According to r²SCAN, orthorhombic UCoSi (space group Pnma, #62) has a mass per unit volume of 10.92 g/cm3, an E_compound − E_competing phases of 66 meV atom⁻¹, an E_coh of 5.40 eV/atom and a DOS(EF) of 0.48 per eV per atom.